r²SCAN+rVV10 gives sodium metaphosphate (P2₁) a magnetic moment of 0.0 μB/atom. r²SCAN predicts that Al₄NiLu (Cmcm) has a magnetic moment of 0.0 μB/atom. PBEsol predicts that CaPdAs (I41md) has a magnetic moment of 0.0 μB/atom. r²SCAN gives delafossite CuTaN2 (R-3m) a magnetic moment of 0.0 μB/atom.